First-principles data

Co8CuIrAl10 (space group P2/m); r2SCAN meta-GGA; mean atomic volume 12 A^3/atom
Ta₃VN₄ (space group P6̄m2); r2SCAN meta-GGA; mean atomic volume 10 A^3/atom
MgHg₂S₃ (space group Imm2); PET-MAD-S 1.6 (machine-learned potential); mean atomic volume 25 A^3/atom
Ca₂MgRh₂ (space group C2/m); HISS; mean atomic volume 21 A^3/atom
Ag3Br2Cl2 (space group P-1); DFT (PBEsol); mean atomic volume 24 A^3/atom
Cu₂O₃ (space group Fdd2); DFT (PBEsol); mean atomic volume 10 A^3/atom
Fr₂SnI₄ (space group I4/mmm); PET-MAD-S 1.6+D3(BJ) (machine-learned potential); mean atomic volume 52 A^3/atom
MgCoGe (space group P4/nmm); MACE-MPA-0 (machine-learned potential); mean atomic volume 16 A^3/atom
ordered K₀.₅Na₀.₅MgBi (space group P4mm); PET-MAD-S 1.6+D3(BJ) (machine-learned potential); mean atomic volume 30 A^3/atom
Mg₄Zn₃ (space group P6₃/m); DFT (PBEsol); mean atomic volume 18 A^3/atom
CsRbNa4AsP (space group C2); r2SCAN meta-GGA; mean atomic volume 32 A^3/atom
PbBi2Po4 (space group R-3m); r2SCAN+rVV10; mean atomic volume 37 A^3/atom
LuBiO2 (space group R-3m); DFT (PBEsol); mean atomic volume 17 A^3/atom
Fe₂CuAl₂Ga (space group I4/mmm); DFT (PBEsol); mean atomic volume 12 A^3/atom
SrMgAg (space group Pnma); vdW-DF-cx; mean atomic volume 27 A^3/atom
ordered In₀.₂₅Ga₀.₇₅P₀.₂₅Sb₀.₇₅ (space group P1); r2SCAN meta-GGA; mean atomic volume 28 A^3/atom